DFT results

When the (100) surface plane of tetragonal ZrOS (5.4 Å thick layer) is calculated with rSCAN, the electron affinity is 4.02 eV.